InGa3AlN5 [Cm], +3% uniaxial strain along [100]; DFT (PBE); average electron effective mass 0.13 mₑ
Pb2BiTaO6 [Pmm2]; rVV10; average electron effective mass 0.53 mₑ
As2STe2 [R3m, no. 160]; GLLB-SC; average electron effective mass 0.08 mₑ
hafnium zirconium titanium oxide HfZrTi2O8 [P422, no. 89], -3% [110] uniaxial strain; r2SCAN meta-GGA; average electron effective mass 3.45 mₑ
TlO4Cl [F-43m, no. 216], biaxially strained by +3% in the (001) plane, cell otherwise fixed; DFT-LDA; average electron effective mass 0.75 mₑ
InGaAl2N4 [P-6m2]; r2SCAN meta-GGA; average electron effective mass 0.19 mₑ
Sb4S2TeSeI4 [Pm, no. 6], +3.6% [010]/[100] shear strain; PBE+D3(BJ); average electron effective mass 0.31 mₑ
Ga2AlP3 [Cmc21], +1.6% biaxial strain in the (100) plane; revPBE (remark: doubtful); average electron effective mass 0.36 mₑ
smithsonite (ZnCO3), -1.5% (10-10) biaxial strain; mBJ; average electron effective mass 0.89 mₑ
hafnium zirconium titanium oxide Hf2ZrTiO8 [Pmm2, no. 25], under an applied pressure of 3 GPa; DFT (PBEsol) (remark: doubtful); average electron effective mass 2.11 mₑ
HfZr2SiO8 [I-4]; DFT (PBE) (remark: doubtful); average electron effective mass 2.73 mₑ
yttrium gallium aluminum nitride YGaAlN3 [Cm, no. 8], +1.5% [100] uniaxial strain; mBJ; average electron effective mass 0.79 mₑ
calcium aluminum hafnium oxide CaAl2HfO6 [R32, no. 155]; DFT (PBE); average electron effective mass 0.70 mₑ
LiAlH4 [I41/a], +2% uniaxial strain along [001]; DFT (PBE); average electron effective mass 0.48 mₑ
lead oxide Pb2O3 [Cmcm, no. 63]; DFT (PBEsol); average electron effective mass 0.50 mₑ
lithium silver chloride Li2AgCl3 [Immm, no. 71]; DFT (PBEsol); average electron effective mass 0.42 mₑ
Al2MgSiO6 [P-3m1, no. 164], +3% (0001) biaxial strain; PBE+D3(BJ); average electron effective mass 0.43 mₑ
ordered Si0.75Ge0.25O2 [R-3, no. 148]; r2SCAN meta-GGA; average electron effective mass 0.42 mₑ
cadmium indium sulfide CdIn2S4 [Fd-3m, no. 227]; DFT (PBEsol); average electron effective mass 0.11 mₑ; vs experiment: electron mass 0.3 m_e (density-of-states, Seebeck effect)
hieratite (K2SiF6); SCAN; average electron effective mass 0.56 mₑ
orthorhombic SiS2; PBE+D3(BJ); average electron effective mass 0.90 mₑ
ordered Cd0.2Zn0.8Se [I-4m2, no. 119], -1% (100) biaxial strain; DFT (PBEsol); average electron effective mass 0.08 mₑ
Al3Ga5Se6S2 [P3m1, no. 156], +2% (0001) biaxial strain; DFT-LDA; average electron effective mass 0.13 mₑ
scandium indium gallium oxide Sc2InGaO6 [Cm, no. 8], +2.4% (001) biaxial strain; DFT (PBEsol); average electron effective mass 0.43 mₑ
BiInCs2BrCl5 [I4mm, no. 107], -1.5% [001] uniaxial strain; DFT (PBE); average electron effective mass 0.27 mₑ
spinel Mg2GeO4, -1% (110) biaxial strain; DFT (PBEsol); average electron effective mass 0.33 mₑ
ZrSiC2 [P3m1]; DFT (PBEsol) (remark: doubtful); average electron effective mass 0.79 mₑ
lanthanum lithium indium oxide LaLi2InO4 [C2/m, no. 12], under an applied pressure of 10 GPa; DFT (PBE); average electron effective mass 0.40 mₑ
ordered W0.25Mo0.75S2 [Imm2, no. 44]; GFN1-xTB (tight binding) (remark: doubtful: it relaxed to a cell whose proportions differ from the given one's by over 8%); average electron effective mass 0.83 mₑ
HfSnGe4Si2O16 [C2/m], +3% shear strain between [001] and [010]; DFT (PBEsol); average electron effective mass 0.31 mₑ
lead cadmium bromide PbCdBr4, two-dimensional crystal, ε_biax = +1% in plane; WC; average electron effective mass 0.55 mₑ
ZrGe2N4 [R3m, no. 160]; WC; average electron effective mass 0.13 mₑ